{"compound": "InNi₆Sb", "space_group": "P6̄m2", "system": "neutral antisite indium on the nickel sublattice (site 1 of 2), 24-atom simulation cell, with respect to the elemental phases", "method": "rMS-RPBEl", "remark": "doubtful: it includes the strain energy of another functional's geometry", "defect formation energy [eV]": 1.25}